Computed values

Within HSE06, Nb4HfO8 in P63/mmc, No. 194 is found to have an E_f of -2.7 eV/atom.
Within r2SCAN, MgLi3S8 in R-3, No. 148 is found to have a net magnetization of 0.0 μ_B/atom.